First-principles data

- freestanding HfO2 membrane with (-111) faces and 6 cation layers, derived from the monoclinic P21/c polymorph, bare, doped with 1 Al for Hf and 1 interstitial H per 44 Å² cell, dopants in the middle layers: r2SCAN+rVV10 (remark: not checked against measurements) energy of solution of aluminum from corundum and H2O, forming monoclinic HfO2 1.113 eV per Al, size of the change in the vacuum-level discontinuity caused by doping 0.26 eV
- t-ZrO2 (101) slab in vacuum (P42/nmc, 6 cation layers), indexed on a 3.6 × 3.6 × 5.2 Å cell, bare, doped with 1 Al for Zr and 1 interstitial H per 45 Å² cell, dopants in the outermost cation layer: r2SCAN+rVV10 (remark: not checked against measurements) energy of solution of aluminum from corundum and H2O, forming monoclinic ZrO2 -0.315 eV per Al, change in E_vac(dopant side) − E_vac(far side) due to doping -0.45 eV